Computed values

Compound, Space group, Method, Result
Pd4MgBa2Ge3, P-4m2, DFT (r2SCAN), density of states at the Fermi level 0.58 per eV per atom
U3SrTl4O12, Im-3m, hybrid DFT (HSE06), calculated SOC-corrected band gap 2.85 eV
Pb2InNpCl8, P2/m, r²SCAN+rVV10, "unsigned on-site spin magnetic moment (Np, w/ SOC) 3.54 Bohr magnetons; net spin magnetisation including spin-orbit coupling 3.87 μB per formula unit"
MgNa2B4N4H20, I4_1/a, DFT (r2SCAN), E above hull 37 meV/atom; cohesive energy 3.47 eV per atom; ρ_calc 1.17 g cm⁻³